First-principles data

compound	symmetry	case	functional	electronic density of states near the Fermi level (within about 0.2 eV) [states/eV per atom]
B3AlN3As	No. 38	pressure: 1.5 GPa	r²SCAN+SOC	0.094
V6B3C	Amm2	on the lattice of Mo6B3C	HSE12	0.234